Simulation summary

Sr6SiSn2 (space group P-62m) | PET-MAD-S 1.6 (machine-learned potential) (remark: without LO-TO splitting) | top optical phonon: 199 cm-1
AgCu3Al3 (space group R3m) | EAM (force field) (remark: without LO-TO splitting) | top optical phonon: 289 cm-1
MgInSnBi (space group P4mm) | GGA-PBEsol (remark: without LO-TO splitting) | top optical phonon: 184 cm-1
Hf6CuZn5 (space group Immm) | SevenNet-0 (machine-learned potential) (remark: without LO-TO splitting) | top optical phonon: 152 cm-1
TiRu5Si4 (space group P4/mmm) | MACE-MPA-0 (machine-learned potential) (remark: without LO-TO splitting) | top optical phonon: 403 cm-1
Pt3AuZn4 (space group P4/mmm) | GGA-PBEsol (remark: without LO-TO splitting) | top optical phonon: 217 cm-1
InAu2SbBi2 (space group R3m) | PET-OMat-S (machine-learned potential) (remark: without LO-TO splitting) | top optical phonon: 116 cm-1
Sr3Ga2O6 (space group I4/mmm) | GGA-PBEsol (remark: without LO-TO splitting) | top optical phonon: 635 cm-1
VRh8 (space group I4/mmm) | GGA-PBEsol (remark: without LO-TO splitting) | top optical phonon: 251 cm-1
LaGa3 (space group C2/m) | PET-OMat-S (machine-learned potential) (remark: without LO-TO splitting) | top optical phonon: 224 cm-1
Sc6IrAs2 (space group P-62m) | PET-MAD-S 1.6 (machine-learned potential) (remark: without LO-TO splitting) | top optical phonon: 285 cm-1
Mg2ScZn (space group I4/mmm) | GGA-PBEsol (remark: without LO-TO splitting) | top optical phonon: 259 cm-1
Sc4CoNi3 (space group P4/mmm) | PET-OMat-S (machine-learned potential) (remark: without LO-TO splitting) | top optical phonon: 278 cm-1
Fe2Co2Ni (space group R3m) | GGA-PBEsol (remark: without LO-TO splitting) | top optical phonon: 310 cm-1
BaZnInGa2 (space group Imm2) | PET-OMAD-S (machine-learned potential) (remark: without LO-TO splitting) | top optical phonon: 185 cm-1
Ti2TaMo3 (space group P3m1) | SevenNet-l3i5 (machine-learned potential) (remark: without LO-TO splitting) | top optical phonon: 247 cm-1